Simulation summary

With HSE, we obtain for neutral W on the Mo site in Mo2WTa [P4/mmm] (32-atom supercell) a density of states N(E) averaged over approximately E_F ± 0.4 eV of 0.379 states/eV per atom.

Calculations on Ni2CoPtGe4 [Pm] with GGA-PBEsol yield a density of states N(E) averaged over approximately E_F ± 0.4 eV of 0.343 states/eV per atom and a ΔE_mix vs. Pm PtNi3Ge4 and Pm PtCo3Ge4 of -16.44 meV atom⁻¹.

With HSE, we obtain for Ga incorporated on the Sn sublattice (site 1 of 2) in ordered Sn0.2Ge0.6Si0.2 [R3m] (1/6 substitution) a density of states N(E) averaged over approximately E_F ± 0.4 eV of 0.081 states/eV per atom.

With HISS, we obtain for a (11-20)-oriented surface of ScTe [P63/mmc] (film thickness 4.1 Å) a density of states N(E) averaged over approximately E_F ± 0.4 eV of 0.538 states/eV per atom.

With GGA-PBEsol, we obtain for a neutral La vacancy in AgLaCaSi3 [Fmmm] (24-atom supercell) a density of states N(E) averaged over approximately E_F ± 0.4 eV of 0.322 states/eV per atom.

Calculations on Pb substituting for Sn (4-fold site) in SrMg2Sn2 [Cmme] (1 in 12) with vdW-DF2 yield a density of states N(E) averaged over approximately E_F ± 0.4 eV of 0.211 states/eV per atom.

Calculations on fcc Cu with r²SCAN yield a density of states N(E) averaged over approximately E_F ± 0.4 eV of 0.283 states/eV per atom.

With GGA-PBEsol, we obtain for Pd incorporated on the Ag sublattice (next to 2 Ag, 6 Al, 2 Mo and 2 Nb) in Al4Ag2MoNb [Pmm2] (1/8 substitution) a density of states N(E) averaged over approximately E_F ± 0.4 eV of 0.646 states/eV per atom.

Calculations on Y substituting for In (6-fold site) in Ni2In3 [P-3m1] (16.7% Y) with HSE yield a density of states N(E) averaged over approximately E_F ± 0.4 eV of 0.301 states/eV per atom.

With r²SCAN, we obtain for Bi incorporated on the As sublattice in NiNbBaAs2 [I-4m2] (1/10 substitution) a density of states N(E) averaged over approximately E_F ± 0.4 eV of 0.660 states/eV per atom.

With GGA-PBEsol, we obtain for Al substituting for Mg in MgPd4In3 [I4/mmm] (1 in 4) a density of states N(E) averaged over approximately E_F ± 0.4 eV of 0.337 states/eV per atom.

Calculations on In incorporated on the Sr sublattice in orthorhombic CuSrO2 (1/8 substitution) with BEEF-vdW yield a density of states N(E) averaged over approximately E_F ± 0.4 eV of 0.237 states/eV per atom.

With TASK, we obtain for Hf substituting for Zr (site 3 of 3) in ZrNbCN [P3m1] (8.33% Hf) a density of states N(E) averaged over approximately E_F ± 0.4 eV of 0.238 states/eV per atom.

Calculations on PdPt5Ge2Si [Cm] with GGA-PBEsol yield a density of states N(E) averaged over approximately E_F ± 0.4 eV of 0.216 states/eV per atom.

Calculations on a neutral Sb vacancy (site 1 of 3) in Ir3MgSr2Sb4 [P-4m2] (30-atom supercell) with rMS-RPBEl yield a density of states N(E) averaged over approximately E_F ± 0.4 eV of 0.558 states/eV per atom.

Calculations on a sheet of WReSe4 with SCAN yield a density of states N(E) averaged over approximately E_F ± 0.4 eV of 0.363 states/eV per atom.

With GGA-PBEsol, we obtain for Ir substituting for Pt in L12 MnPt3 [Pm-3m] (8.33% Ir) a density of states N(E) averaged over approximately E_F ± 0.4 eV of 0.862 states/eV per atom, a spin polarization near the Fermi level of 41.02 %, a net spin magnetisation per cell of 16.03 μB and a maximum spin magnetic moment on a single atom of 3.702 μB.

With r2SCAN+rVV10, we obtain for PdNi3Ti4Hf4 [Pm] a density of states N(E) averaged over approximately E_F ± 0.4 eV of 0.842 states/eV per atom and a ΔE_mix vs. Pnma HfTiNi and Pnma HfTiPd of 3.605 meV atom⁻¹.

With HSE, we obtain for Sn incorporated on the Bi sublattice (site 1 of 2) in Bi2AuAs [R3m] (25% Sn-doped) a density of states N(E) averaged over approximately E_F ± 0.4 eV of 0.369 states/eV per atom.

With LAK, we obtain for neutral Sn on the Ir site in Sn3NiIr2Sc3 [P31m] (27-atom supercell) a density of states N(E) averaged over approximately E_F ± 0.4 eV of 0.321 states/eV per atom.

Calculations on Sr3Cu4Al2 [C2/m] with HSE12 yield a density of states N(E) averaged over approximately E_F ± 0.4 eV of 0.375 states/eV per atom.

With GGA-PBEsol, we obtain for Au substituting for Nb in Nb2GaC MAX phase [P63/mmc] (6.25% Au) a density of states N(E) averaged over approximately E_F ± 0.4 eV of 0.411 states/eV per atom.

With r²SCAN, we obtain for Pd4Os2Ru [C2/m] a density of states N(E) averaged over approximately E_F ± 0.4 eV of 1.004 states/eV per atom and a ΔE_mix vs. C2/m Os3Pd4 and C2/m Ru3Pd4 of -3.169 meV atom⁻¹.

Calculations on AuNi11SrB6 [Cm] with r2SCAN+SOC yield a density of states N(E) averaged over approximately E_F ± 0.4 eV of 0.473 states/eV per atom.